Simulation summary

formula	case	theory	remark	result
I41/amd TiO2 (anatase) as a freestanding (100) slab 8 cation layers thick	2×1 slab model with a 72 Å² cross section, 2 NH3 added to each of its two faces	r2SCAN+rVV10	not checked against measurements	mean metal–ligand bond length of surface NH2 species attached to 2 metal centres 2.13 Å; average q_Bader of surface NH2 bound to 2 cations -0.51 e; average M–NH3 bond length for surface NH3 coordinated to 1 cation 2.25 Å; average net charge from Bader analysis of surface NH3 coordinated to 1 metal center 0.09 e; mean bond distance from surface O to its 2 nearest-neighbor cations 1.84 Å; average Bader charge on surface O atoms bonded to 2 cations -1.06 e
free-standing (001) slab of tetragonal (P42/nmc) ZrO2 with 6 cation layers	indexed with a = 3.6 Å, b = 3.6 Å, c = 5.2 Å, coverage of 1 NH3 per 26 Å² on each surface	r2SCAN+rVV10	not checked against measurements; the film left that phase as it relaxed, and what it became depends on the search; sensitive to the arrangement of H	⟨d(NH2–cation)⟩ for NH2 shared by 2 cations (higher-vacuum-level surface) 2.26 Å; mean QTAIM charge of NH2 bonded to 2 cations at the surface with the higher vacuum energy level -0.57 e; mean M–(μ_2-O) bond distance on the face with the higher vacuum energy level 2.01 Å; mean net atomic charge from Bader analysis for oxygen bonded to 2 cations at the surface with the higher vacuum energy level -1.26 e; mean M–(μ_3-O) bond distance on the face with the higher vacuum energy level 2.16 Å; mean net atomic charge from Bader analysis for oxygen bonded to 3 cations at the surface with the higher vacuum energy level -1.36 e
free-standing (110) slab of tetragonal (P42/nmc) HfO2 with 6 cation layers	indexed with a = 3.6 Å, b = 3.6 Å, c = 5.2 Å, coverage of 1 NH3 per 26 Å² on each surface	r2SCAN+rVV10	not checked against measurements; the film left that phase as it relaxed, and what it became depends on the search	mean metal–ligand bond length of surface NH2 species attached to 2 metal centres 2.24 Å; average q_Bader of surface NH2 bound to 2 cations -0.58 e; mean bond distance from surface O to its 2 nearest-neighbor cations 2.00 Å; average Bader charge on surface O atoms bonded to 2 cations -1.26 e; mean bond distance from surface O to its 3 nearest-neighbor cations 2.10 Å; average Bader charge on surface O atoms bonded to 3 cations -1.32 e
polar o-phase (Pca21) Hf0.5Zr0.5O2 (111) film with 5 layers of metal ions and vacuum on both sides	P ∥ c, alt. Hf/Zr planes, O swapped for NH on both sides, 2 per side per 45 Å²	r2SCAN+rVV10	not checked against measurements	mean bond length ⟨d⟩ between NH2 and its 2 cation neighbours on the face with negative bound charge 2.30 Å; mean atoms-in-molecules (AIM) charge of NH2 shared by 2 cations on the negatively poled face -0.63 e; ⟨dM–O⟩ for μ_2-O at the negative polar surface 1.99 Å; average Bader charge of 2-fold cation-coordinated oxygen at the negatively polarized surface -1.27 e; ⟨dM–O⟩ for μ_3-O at the negative polar surface 2.15 Å; average Bader charge of 3-fold cation-coordinated oxygen at the negatively polarized surface -1.34 e